rev-vdW-DF2//r²SCAN+rVV10 gives (1,5-cyclooctadiene)dimethylplatinum adsorbed on α-cristobalite SiO2(101) with 4.9 single silanols per nm² (not dissociated, surface concentration 0.61E14 cm-2) (remark: the same calculation in r2SCAN+rVV10 missed its lab check) an adsorption energy (negative if bound) of -0.82 eV.